1. gas-phase reaction Zr(CH2SiMe3)Cl3 → ZrCl3 + CH2SiMe3: PBE0-D3(BJ) (remark: not checked against measurements) bond dissociation enthalpy at 298 K 305.0 kJ mol⁻¹, reaction entropy change at 298 K, 1 bar 192 J/(mol K)
2. gaseous Ru(EtCp)⁻, triplet, anion of: (ethylcyclopentadienyl)ruthenium: B2GP-PLYP-D3(BJ)//ωB97X-D3(BJ) (remark: a ground state's spin is unsure) change in electronic energy from triplet to quintet 0.19 eV
3. 4H-SiC, boron-carbon pair (B_Si–C_i), 4H polytype, charge -1, Cs symmetry, local vibrational mode: the highest of 3, shared by the defect's B and C: RPBE at r²SCAN's lattice vibrational frequency in the harmonic approximation 1283 1/cm
4. clean copper (111) surface, reaction [C4H9S]* + Ru(tmm)(CO)3 → [C4H9S]Ru(tmm)(CO)2* + CO (Ru(tmm)(CO)3 = tricarbonyl(trimethylenemethane)ruthenium) at a full inhibitor layer of diethyl sulfide (bound by Et2S → C4H9S* + ½ H2; 2.7 per nm²), in-plane cell area 1.48 nm²: rev-vdW-DF2//r²SCAN+rVV10 (remark: not checked against measurements; the separated products may be too high) net reaction energy with reactants and products at infinite separation 0.89 eV